Simulation summary

compound & symmetry & system & functional & remark & result \\
\hline
AlGa$_{3}$N$_{2}$P$_{2}$ & No. 8 & +0.75% uniaxial strain along [010] & PET-OMat-S+D3(BJ) (machine-learned potential) & - & strain energy 0.509 meV per atom; uniaxial normal stress (compression negative) 1.471 GPa \\
BiCa$_{4}$Te$_{2}$I & No. 139 & - & PET-OMat-S (machine-learned potential) & - & arithmetic mean of the Voigt and Reuss shear moduli 19.16 GPa; Young's modulus (Voigt–Reuss–Hill average) 47.04 GPa; C11 72.65 GPa; C12 10.84 GPa; C13 10.07 GPa; C33 54.03 GPa \\
ZnPdAu$_{2}$ & No. 123 & - & DFT-LDA & - & volume 15.0 A^3/atom \\
NbMoN & P4/nmm & -2% biaxial strain in the (001) plane & HSE & without LO-TO splitting & highest optical phonon frequency at Γ 591 cm⁻¹ \\
TaTlBa$_{2}$O$_{6}$ & No. 225 & on the lattice of Ra2TlTaO6 & GGA-PBEsol & - & static relative permittivity 80.1 \\
Al$_{3}$Co$_{2}$Ti & No. 123 & - & PET-OMat-S (machine-learned potential) & without LO-TO splitting & highest optical phonon frequency at Γ 373 cm⁻¹ \\
InTi$_{2}$Hf$_{3}$ & No. 65 & - & DFT-LDA & - & volume 19.0 A^3/atom \\
B1 TaC & - & +2.25% shear strain between [001] and [110] & HSE & - & density of states within about 0.2 eV of the Fermi energy 0.257 states/eV per atom; avg. Fermi velocity v$_{F}$ 11.61 10⁵ m/s; strain energy 3.610 meV per atom; shear stress 4.764 GPa \\
InRbBr$_{3}$ & No. 44 & - & GGA-PBEsol & - & Θ$_{D}$ (elastic) 87.20 K \\
BiCaLi & No. 186 & - & PET-OMAD-S+D3(BJ) (machine-learned potential) & - & volume 29.7 A^3/atom \\
ZnAgAu$_{2}$ & No. 166 & - & GGA-PBEsol & without LO-TO splitting & highest optical phonon frequency at Γ 200 cm⁻¹ \\
Li2Al2SSe3 & C2 & - & r²SCAN & - & m$_{h}$* (harmonic average over directions) 0.665 m₀ \\